Crystal; Case; Theory; Remark; In 3d core-level shift (CLS) from the mean In binding energy in the pristine film [eV]
amorphous InGaZnO4; "In atom (with a share of the trapped electrons; neighbours O at 2.17, 2.20, 2.22 and 2.25 Å; nearest metal In at 2.84 Å; 2.03 Å from the defect) at an O vacancy (charge 0; the missing O was bonded to 2 In, 1 Ga and 1 Zn; nearest metals In at 2.0 Å, In at 2.1 Å, Ga at 2.4 Å, Zn at 2.4 Å and In at 3.2 Å)"; HSE06 ΔSCF on r²SCAN geometries; "not checked against measurements; a learned potential made the glass"; -0.36